{"formula": "Ca-Ag-Ga compound Ca6AgGa", "sg": "#139", "xc": "r²SCAN", "width of hyperbolic range [eV]": 0.00, "mean interband ε2 from 800 to 2500 nm": 27}
{"formula": "Ca-Mg-Pd compound CaMgPd2", "sg": "#123", "xc": "r²SCAN", "mean Bader basin volume (Ca) [Å³]": 12.1, "mean Bader basin volume (Mg) [Å³]": 6.4, "mean Bader basin volume (Pd) [Å³]": 27.6}
{"formula": "sodium lithium cerium antimonide NaLi2CeSb2", "sg": "#164", "xc": "r²SCAN", "electron mass (in the ab plane) [m_e]": 0.74, "electron mass (along c) [m_e]": 1.2}
{"formula": "Ta-Rh-Cu compound Ta3Rh4Cu", "sg": "#51", "xc": "r²SCAN", "mean interband ε2 from 800 to 2500 nm": 57}
{"formula": "CsCl-type HgMn", "xc": "r²SCAN", "log moment slope with log volume": 0.38, "hydrostatic bulk modulus [GPa]": 79.0}
{"formula": "W-Mo compound WMo", "sg": "#11", "xc": "r²SCAN", "calculated band gap [eV]": 0.00}
{"formula": "Mn", "sg": "#213", "measured": "Mn (cubic, I-43m): bulk modulus 125 GPa (293 K, adiabatic)", "xc": "r²SCAN", "log moment slope with log volume": 0.81, "hydrostatic bulk modulus [GPa]": 68.4}
{"formula": "LuBa4SbO8", "sg": "#65", "xc": "r²SCAN", "mean Bader basin volume (Ba) [Å³]": 24.1, "mean Bader basin volume (Lu) [Å³]": 11.2, "mean Bader basin volume (Sb) [Å³]": 8.8, "mean Bader basin volume (O) [Å³]": 14.8}
{"formula": "hafnium niobium gallium carbide Hf2Nb4Ga3C3", "sg": "#15", "xc": "r²SCAN", "nearest neighbours (Nb–C) [Å]": 2.17, "nearest neighbours (Hf–C) [Å]": 2.26, "nearest neighbours (Nb–Ga) [Å]": 2.83}
{"formula": "V6SnSb", "sg": "Pm-3", "xc": "r²SCAN", "permittivity at 633 nm (ε1)": -3.1, "permittivity at 633 nm (ε2)": 31}
{"formula": "Ba-Ac-Ag compound BaAcAg4", "sg": "#191", "xc": "r²SCAN", "field gradient Vzz (Ag) [×10²¹ V/m²]": 8.14, "field gradient's asymmetry (Ag)": 0.00}
{"formula": "LaPdPtSi2", "sg": "P4/nmm", "xc": "r²SCAN", "resistivity times mean free path along worst axis [×10⁻¹⁶ Ω m²]": 40.4}
{"formula": "T2-W5SiB2", "xc": "r²SCAN", "mean Bader basin volume (W) [Å³]": 14.0, "mean Bader basin volume (Si) [Å³]": 13.2, "mean Bader basin volume (B) [Å³]": 8.9}
{"formula": "barium aluminum telluride BaAl2Te4", "sg": "#87", "xc": "r2SCAN+rVV10", "electron density of states mass [m_e]": 0.65, "effective density of conduction states at 300 K [per cm³]": 1.3e+19, "distance to the next conduction band [eV]": 0.72, "hole mass [m_e]": 0.83, "hole density of states mass [m_e]": 1.5, "effective density of valence states at 300 K [per cm³]": 4.5e+19}
{"formula": "CsAs4F13", "sg": "#82", "xc": "r²SCAN", "elastic constant (C11) [GPa]": 21.5, "elastic constant (C12) [GPa]": 9.8, "elastic constant (C13) [GPa]": 12.8, "elastic constant (C33) [GPa]": 30.8, "elastic constant (C44) [GPa]": 8.5, "elastic constant (C66) [GPa]": 5.6}
{"formula": "Zr-Fe-Ni compound Zr2FeNi3", "sg": "#166", "xc": "r²SCAN", "states at the Fermi level per eV per atom of its element (Zr 4d)": 1.11, "states at the Fermi level per eV per atom of its element (Fe 3d)": 0.63, "states at the Fermi level per eV per atom of its element (Ni 3d)": 0.69}